Crystal & Space group & Case & Theory & Result \\
\hline
Sr$_{2}$PtAl & R3m & ε$_{biax}$ = +2.4% in the (0001) plane & PET-OMat-S (machine-learned potential) & average volume per atom 36 A^3/atom \\
LaAgIn$_{2}$Al & I$\bar{4}$m2 & - & DFT-PBEsol & calculated band gap 0.0 eV \\